Simulation summary

crystal	symmetry	system	functional	remark	net unpaired spin inside the atomic Voronoi polyhedron [electrons]
elemental silicon (Si)	-	Ta at a substitutional site, charge 0, spin 1/2, about D2d symmetry, nucleus: Si with 4 Si at 2.35 to 2.36 Å, 7.71 Å from the atom with the most spin, mean of 8 alike	r2SCAN on HSE06 geometries	-	0.001
beta-trisilicon tetranitride	P6₃/m	Mg–H complex (Mg_Si–Hᵢ), charge 0, spin 1/2, about Cs symmetry, nucleus: Si with 4 N at 1.72 to 1.74 Å, 1.74 Å from the atom with the most spin	DD-PBE0 on HSE06 geometries	-	0.001
4H-carborundum	-	N–O complex (N_C–Oᵢ), 4H polytype, charge 0, spin 1/2, on the quasi-cubic site of C, about Cs symmetry, nucleus: Si with 1 O at 1.62 Å, 2 C at 1.85 Å and 1 N at 1.95 Å, with the most spin	PBEsol on HSE06 geometries	this charge is never the stable one	0.235
monoclinic HfO2	P21/c	interstitial Co, charge +3, spin 1, about Ci symmetry, nucleus: Hf with 7 O at 2.03 to 2.24 Å, 3.0 Å from the atom with the most spin, mean of 2 alike	r2SCAN on HSE06 geometries	-	0.001